Calculated properties

| Compound | System | Functional | Result |
|---|---|---|---|
| wurtzite-type ZnO with magnesium substituted on 41.7% of the cation sites | zero pressure, one Zn₂₈Mg₂₀O₄₈ SQS | r²SCAN+rVV10 | mean BEC of Zn perpendicular to c 2.00 e; average Born effective charge of Zn along the c axis 2.04 e; mean BEC of Mg perpendicular to c 1.87 e; average Born effective charge of Mg along the c axis 1.97 e; mean BEC of O perpendicular to c -1.95 e; average Born effective charge of O along the c axis -2.01 e |
| wurtzite-type ZnO with cadmium substituted on 4.17% of the cation sites | zero pressure, one Zn₄₆Cd₂O₄₈ SQS | r²SCAN+rVV10 | mean BEC of Zn perpendicular to c 2.10 e; average Born effective charge of Zn along the c axis 2.14 e; mean BEC of Cd perpendicular to c 2.19 e; average Born effective charge of Cd along the c axis 2.26 e; mean BEC of O perpendicular to c -2.10 e; average Born effective charge of O along the c axis -2.15 e |